DFT results

transition-state theory with Eckart tunneling on CCSD(T)//ωB97X-D3(BJ) run on gas-phase reaction WOCl4 + HI → WOCl3I + HCl (remark: the same calculation in ωB97M-V missed its lab check on rates; its basis overbinds saddles with such heavy atoms, so the barrier is probably too low) finished: log10 k_HPL at 100 °C (k in cm³/molecule/s) = -19.6, log10 k_HPL at 200 °C (k in cm³/molecule/s) = -18.3, log10 k_HPL at 300 °C (k in cm³/molecule/s) = -17.4, log10 k_HPL at 400 °C (k in cm³/molecule/s) = -16.7
transition-state theory with Eckart tunneling on ωB97M-V//ωB97X-D3(BJ) run on gas-phase ligand exchange Ru(C2H5)Cp(CO)2 + Si2H6 → RuHCp(CO)2 + CH3CH2SiH2SiH3 (remark: not checked against measurements; part of the path wasn't followed, so the barrier may be higher) finished: log10 k_HPL at 100 °C (k in cm³/molecule/s) = -39.9, log10 k_HPL at 200 °C (k in cm³/molecule/s) = -34.6, log10 k_HPL at 300 °C (k in cm³/molecule/s) = -31.2, log10 k_HPL at 400 °C (k in cm³/molecule/s) = -28.7
transition-state theory with Eckart tunneling on PBE0-D3(BJ)//ωB97X-D3(BJ) run on gas-phase ligand exchange Ti(N(CH3)2)4 + SiH2Cl2 → Ti(N(CH3)2)3Cl + SiH2ClN(CH3)2 (remark: not checked against measurements; overstated, as the saddle lies below the reactants) finished: log10 k_HPL at 100 °C (k in cm³/molecule/s) = -17.6, log10 k_HPL at 200 °C (k in cm³/molecule/s) = -17.4, log10 k_HPL at 300 °C (k in cm³/molecule/s) = -17.3, log10 k_HPL at 400 °C (k in cm³/molecule/s) = -17.1
transition-state theory with Eckart tunneling on r2SCAN-D4//ωB97X-D3(BJ) run on gas-phase reaction MoOCl4 + CH3OH → MoO(CH3O)Cl3 + HCl (remark: the same calculation in ωB97M-V missed its lab check on rates) finished: log10 k_HPL at 100 °C (k in cm³/molecule/s) = -13.3, log10 k_HPL at 200 °C (k in cm³/molecule/s) = -13.5, log10 k_HPL at 300 °C (k in cm³/molecule/s) = -13.5, log10 k_HPL at 400 °C (k in cm³/molecule/s) = -13.5
transition-state theory with Eckart tunneling on PW6B95-D3(BJ)//ωB97X-D3(BJ) run on the gas-phase reaction MoO2Br2 + SiH3OSiOSiH3 → MoO2(SiBr(OSiH3)2)Br, second reactant: a molecular model of a twofold Si, which is a silylene; surface modeled: silica (remark: not checked against measurements; in ωB97M-V at 300 °C it's limited by collisions, so only an upper bound; overstated, as the saddle lies below the reactants) finished: log10 k_HPL at 100 °C (k in cm³/molecule/s) = -9.6, log10 k_HPL at 200 °C (k in cm³/molecule/s) = -9.6, log10 k_HPL at 300 °C (k in cm³/molecule/s) = -9.5, log10 k_HPL at 400 °C (k in cm³/molecule/s) = -9.5
transition-state theory with Eckart tunneling on PBE0-D3(BJ)//ωB97X-D3(BJ) (ωB97X-V for some structures) run on the gas-phase protolysis Ru(C2H5)Cp(CO)2 + HCOOH → Ru(C2H5)(HCOO)(CO)2 + CpH (remark: the same calculation in ωB97M-V missed its lab check on rates) finished: log10 k_HPL at 100 °C (k in cm³/molecule/s) = -31.5, log10 k_HPL at 200 °C (k in cm³/molecule/s) = -28.1, log10 k_HPL at 300 °C (k in cm³/molecule/s) = -25.8, log10 k_HPL at 400 °C (k in cm³/molecule/s) = -24.1
transition-state theory with Eckart tunneling on PBE0-D3(BJ)//ωB97X-D3(BJ) run on abstraction reaction SiH3N(CH3)2 + H → SiH2N(CH3)2 + H2 in the gas phase finished: log10 k_HPL at 100 °C (k in cm³/molecule/s) = -10.4, log10 k_HPL at 200 °C (k in cm³/molecule/s) = -10.4, log10 k_HPL at 300 °C (k in cm³/molecule/s) = -10.3, log10 k_HPL at 400 °C (k in cm³/molecule/s) = -10.3
transition-state theory with Eckart tunneling on PW6B95-D3(BJ)//ωB97X-D3(BJ) run on gas-phase reaction MoCp2 + Si(NH2)4 → MoH(NHSi(NH2)3)Cp2, second reactant: a molecular model of an amino group; surface modeled: silicon nitride (remark: not checked against measurements; needs a change of spin, so may be far slower) finished: log10 of the high-pressure-limit rate constant (cm³ molecule⁻¹ s⁻¹) for the singlet pathway at 100 °C = -22.6, log10 of the high-pressure-limit rate constant (cm³ molecule⁻¹ s⁻¹) for the singlet pathway at 200 °C = -21.3, log10 of the high-pressure-limit rate constant (cm³ molecule⁻¹ s⁻¹) for the singlet pathway at 300 °C = -20.3, log10 of the high-pressure-limit rate constant (cm³ molecule⁻¹ s⁻¹) for the singlet pathway at 400 °C = -19.6